DFT results

With r2SCAN+SOC, we obtain for Mg replacing Ag in AgGaTe<sub>2</sub> (silver gallium ditelluride) in P-4m2 (1 in 8) (remark: doubtful: it includes the strain energy of another functional's geometry) an energy of substitution of -1.0 eV. With PBEsol, we obtain for Sn substituting for Ir in Ca5Ir3O12 in P-62m (1 in 6) an energy of substitution of -2.3 eV. With PBEsol, we obtain for Ag substituting for Ge in beta-MoGe2 in I4/mmm (1 in 18) an energy of substitution of 1.9 eV. With HSE06, we obtain for Fe replacing Co (site 1 of 3) in TiRu<sub>2</sub>IrCo<sub>4</sub> in C2/m (1 in 16) (remark: doubtful: it includes the strain energy of another functional's geometry) an energy of substitution of -14.1 eV. With r2SCAN, we obtain for vanadium replacing Ge in GeSi<sub>2</sub>O<sub>6</sub> in C2/c (1 in 4) an energy of substitution of -1.8 eV. Calculations on P replacing Se in Cd<sub>2</sub>HgS<sub>2</sub>Se in Imm2 (1 in 5) with r2SCAN+D3(BJ) (remark: doubtful: it includes the strain energy of another functional's geometry) yield an energy of substitution of 1.9 eV. With BEEF-vdW, we obtain for Zr replacing vanadium (site 1 of 3) in NbVNi in Amm2 (1 in 12) (remark: doubtful: it includes the strain energy of another functional's geometry) an energy of substitution of 1.4 eV. With r2SCAN, we obtain for Zn replacing In (site 1 of 5) in Cu<sub>11</sub>In<sub>9</sub> in P2/m (1 in 18) an energy of substitution of -0.3 eV.